Calculations on the reaction Hf(NMe2)4 → Hf(NMe2)3* + NMe2* (Hf(NMe2)4 = tetrakis(dimethylamido)hafnium) at a full inhibitor layer of 2,2,6,6-tetramethyl-3,5-heptanedione (enol) (bound by Hthd → C11H19O2* + ½ H2; 1.3 per nm²) on bare W(110) slab (10 Pa gas pressure, 1.48 nm² cell) with transition-state theory on rev-vdW-DF2//r2SCAN+rVV10 (remark: not checked against measurements; the product can fall back, so it assumes a further step that takes 1 s; with estimated vibrations) yield a log10(r_net / s⁻¹) per site at 150 °C, competing reactions neglected of -22.5, a log10(r_net / s⁻¹) per site at 250 °C, competing reactions neglected of -22.0 and a log10(r_net / s⁻¹) per site at 350 °C, competing reactions neglected of -21.6.
Calculations on the reaction C2H2N3* + H* → triazole at a full inhibitor layer of 1,2,4-triazole (bound by triazole + OH* → C2H2N3* + H2O; 3.4 per nm²) on amorphous SiO2 with 4.1×10¹⁴ OH/cm² (in-plane cell area 1.45 nm²) with transition-state theory on ωB97M-V//r2SCAN+rVV10 (remark: r2SCAN+rVV10 missed its lab check on layers' densities and losses; a lower path may exist; one patch of a glass that a learned potential made; the adsorbed product is no minimum; the loss may only thin the layer; the products lie above the transition state; the slab has a lower form) yield a log10(r_net / s⁻¹) per site at 150 °C, competing reactions neglected of -5.9, a log10(r_net / s⁻¹) per site at 250 °C, competing reactions neglected of -1.4, a log10(r_net / s⁻¹) per site at 350 °C, competing reactions neglected of 1.6 and a log10(r_net / s⁻¹) per site at 450 °C, competing reactions neglected of 3.7.
With transition-state theory on ωB97M-V//r2SCAN+rVV10, we obtain for the reaction C3H9Si* + H2 → C3H10Si + H* at a full inhibitor layer of (dimethylamino)trimethylsilane (bound by SiMe3(NMe2) + H* → SiC3H9* + C2H7N; 2.5 per nm²) on amorphous HfO2 with 6.7×10¹⁴ OH/cm² (10 Pa gas pressure, 1.19 nm² cell) (remark: r2SCAN+rVV10 missed its lab check on layers' densities and losses; one patch of a glass that a learned potential made; with estimated vibrations) a log10(r_net / s⁻¹) per site at 150 °C, competing reactions neglected of -26.7, a log10(r_net / s⁻¹) per site at 250 °C, competing reactions neglected of -21.2, a log10(r_net / s⁻¹) per site at 350 °C, competing reactions neglected of -17.5 and a log10(r_net / s⁻¹) per site at 450 °C, competing reactions neglected of -14.8.
Calculations on the reaction Mo(C6H6)2 → C12H11Mo* + H* (by C-H scission, with the H going to the surface's N) on clean TiN(100) (10 Pa gas pressure, 1.16 nm² cell) with transition-state theory on r2SCAN+rVV10 (remark: this method missed its lab check on sticking probabilities; a structure isn't fully relaxed; the product can fall back, so it assumes a further step that takes 1 s; with estimated vibrations) yield a log10(r_net / s⁻¹) per site at 150 °C, competing reactions neglected of -12.9, a log10(r_net / s⁻¹) per site at 250 °C, competing reactions neglected of -13.0, a log10(r_net / s⁻¹) per site at 350 °C, competing reactions neglected of -13.1 and a log10(r_net / s⁻¹) per site at 450 °C, competing reactions neglected of -13.1.